tetragonal beta-Bi$_2$O$_3$, element: O by r2SCAN meta-GGA => average O 1s screening shift 0.81 eV
Co24 Cs1 Ge26 [P-62m] by r2SCAN meta-GGA => mean specific surface energy of the Wulff polyhedron 0.64 J m⁻², Wulff area ratio A$_{hkl}$/A$_{total}$ for the dominant form 72 %, equilibrium crystal shape (ECS) flatness 4.85, crystal elongation from the Wulff construction 1, particle sphericity from the Wulff construction 0.62, formation energy of a 5-nanometer particle 0.050 eV atom⁻¹